DFT results

[optB88-vdW//rev-vdW-DF2] reaction Ru(Me-amd)2(CO)2* + O* → Ru(CH3NC(CH3)NCH2)(Me-amd)(CO)2* + OH* on Ru(0001), Me-amd: N,N'-dimethylacetamidinate (remark: the same calculation in rev-vdW-DF2 missed its lab check): E_a relative to separately adsorbed reactants = 1.71 eV
[rev-vdW-DF2//r2SCAN+rVV10] non-crystalline Al₂O₃ with 7.2 surface OH groups per square nanometer, MoOCl4 adsorbed on a full inhibitor layer of acetylacetone (enol) (bound by Hacac + OH* → C5H7O2* + H2O; 3.6 per nm²), A = 1.11 nm² per cell (remark: not checked against measurements; one patch of a glass that a learned potential made; the adsorbed precursor is ionized, so this holds only at about one per cell; the slab has a lower form): molecular adsorption energy (negative if bound) = -0.78 eV
[HSE06 on r2SCAN+rVV10 geometries] La/F co-doped HfO₂ (antipolar o-phase, Pbca, 3.12% La on cation sites, 1.56% F on anion sites), cell and ions relaxed to zero stress, single Hf₃₁LaO₆₃F SQS cell (remark: not checked against measurements): calculated band gap (counting any defect levels) = 5.89 eV
[harmonic transition-state theory on optB88-vdW//rev-vdW-DF2] H loss from SiHN(C(CH₃)(NCH(CH₃)₂))(CH(CH₃)₂)* to give SiN(C(CH₃)(NCH(CH₃)₂))(CH(CH₃)₂)* + H* on NiSi(111) (Ni/Si-terminated) (remark: the same calculation in rev-vdW-DF2 missed its lab check on barriers; the surface itself rearranges): log₁₀ of the forward rate constant k_f (s⁻¹) at 200 °C = 12.7, log₁₀ of the forward rate constant k_f (s⁻¹) at 300 °C = 12.8, log₁₀ of the forward rate constant k_f (s⁻¹) at 400 °C = 12.8, log10 of the reverse rate constant in s⁻¹ at 300 °C, per site at unit coverages = 6.2